First-principles data

crystal & symmetry & theory & formation enthalpy [eV per atom] \\
\hline
Zn$_4$HfGeSi$_2$N$_8$ & P1 & vdW-DF-cx & -0.97 \\